DFT results

Ba(OH)2·H2O (Pmc21), (120) surface, ending in H over half a plane of O2H2, half a plane of O2H2, O, Ba, H and H / r2SCAN+rVV10 / out-of-plane displacement of outer hydrogen atoms (positive away from the slab centre) -0.49 Å
rock salt BaS, Eu substitutional on Ba ($\mathrm{Eu_{Ba}}$) / r2SCAN+rVV10 with HSE06 band edges (remark: further charges may be stable) / E(0/+1) - E$_{VBM}$ 1.27 eV / E$_{CBM}$ - E(0/+1) 1.85 eV
titanium iron nickel antimonide Ti$_2$FeNiSb$_2$ (R3m, No. 160), (10$\bar{1}$1) facet, top layer Fe, then Ti, from the bulk band edges / hybrid DFT (HSE06) / electron affinity 2.5 eV
Sr$_5$Bi$_3$ intermetallic (P6$_3$/mcm, No. 193), neutral Sr vacancy ($\mathrm{V_{Sr}}$), Wyckoff 4d, x = 1/3, y = 2/3, z = 0, strontium-rich growth / r2SCAN+rVV10 / ΔE$_f$ 1.5 eV
lanthanum zinc gallium selenide La$_3$ZnGaSe$_7$ (P6$_3$, No. 173), Zr substitutional on La ($\mathrm{Zr_{La}}$) / r2SCAN+rVV10 with HSE06 band edges (remark: further charges may be stable) / emission linewidth at room temperature for hole capture by the 0 charge state 0.28 eV
GeIn$_4$Sb$_2$Te (I$\bar{4}$2m, No. 121), neutral In vacancy ($\mathrm{V_{In}}$), in the indium-rich limit / r2SCAN+rVV10 / formation energy before relaxation 3.13 eV
diamond cubic Si (Fd-3m), interstitial Co / hybrid DFT (HSE06) / E(0/+1) - E$_{VBM}$ 1.09 eV / E$_{CBM}$ - E(0/+1) 0.05 eV; vs observed: Si (Fd-3m): defect level above the valence band 0.31 eV (for Co, donor, assigned to interstitial Co, site assignment unconfirmed)
yttrium platinum phosphide YPtP (P$\bar{6}$m2, No. 187), (10$\bar{1}$0) facet, top layer Y, then Pt and, on the other side, top layer P, then Pt / DFT (r2SCAN) / avg. surface energy γ$_s$ 1.81 J m-2 / mean tensile surface stress τ (in-plane average) 0.8 N/m
TaPt$_3$ intermetallic (Pmmn, No. 59), (010) facet, top layer 2 Pt, then TaPt and, on the other side, top layer TaPt, then 2 Pt / DFT (r2SCAN) / avg. surface energy γ$_s$ 2.52 J m-2 / mean tensile surface stress τ (in-plane average) 2.1 N/m
double perovskite Ba$_2$NbO$_6$Sc (Fm$\bar{3}$m, No. 225), (100) facet, top layer ScNbO$_4$, then Ba$_2$O$_2$, from the bulk band edges / hybrid DFT (HSE06) / electron affinity 2.6 eV
rubidium magnesium chloride RbMgCl$_3$ (P6$_3$/mmc, No. 194), (10$\bar{1}$1) facet, top layer Cl (out of RbCl), then Mg, 2 Cl, Mg, RbCl$_3$, Mg, 2 Cl, Mg, RbCl and RbCl$_3$, from the bulk band edges / hybrid DFT (HSE06) / ionization potential (IP) 8.1 eV
magnesium chromium iridium boride Mg$_2$CrIr$_5$B$_2$ (P4/mbm, No. 127), (001) facet, top layer Mg$_{0.5}$CrB$_{0.5}$ (out of Mg$_2$CrB$_2$), then 5 Ir and, on the other side, top layer Mg$_{1.5}$B$_{1.5}$ (out of Mg$_2$CrB$_2$), then 5 Ir / DFT (r2SCAN) / avg. surface energy γ$_s$ 2.78 J m-2 / mean tensile surface stress τ (in-plane average) 2.2 N/m
BO$_3$PSr$_3$ (P6$_3$/mmc, No. 194), (0001) facet, top layer half a plane of P, then Sr, from the bulk band edges / DFT (r2SCAN) / ionization potential (IP) 5.3 eV
yttrium silver silicide YAg$_2$Si$_2$ (I4/mmm, No. 139), dilute solid solution of hafnium / DFT (r2SCAN) (remark: it replaces Y) / ΔH$_{soln}$ (at solute saturation) 1.72 eV / volume change ΔV -8.3 Å³ per solute atom
barium indium gallium oxide Ba$_2$InGaO$_5$ (Imma, No. 74), Co substitutional on Ga ($\mathrm{Co_{Ga}}$) / hybrid DFT (HSE06) / E(0/+1) - E$_{VBM}$ 0.14 eV / E$_{CBM}$ - E(0/+1) 2.77 eV / E(-1/0) - E$_{VBM}$ 1.83 eV / E$_{CBM}$ - E(-1/0) 1.08 eV
Zn3Mo2O9 (P21/m) / DFT (r2SCAN) / shortest Mo–O distance 1.75 Å / shortest Zn–O distance 1.94 Å